Simulation summary

| Formula | Symmetry | System | Theory | Ionization energy [eV] |
|---|---|---|---|---|
| Sn<sub>2</sub>GeSi (11-20) | R3m | slab thickness 4.2 Å, H-passivated | r²SCAN | 5.1 |
| GaAlO<sub>3</sub> | - | film with its surfaces parallel to the (100) planes, approximately 12 Å thick, indexed in the ordered unit cell, with In on the outermost Al sites | r²SCAN | 6.9 |